compound; symmetry; method; DOS near EF (about ±0.2 eV) [states/eV per atom]
Co1 Ga5 Hf1; P4/mmm; LAK; 0.328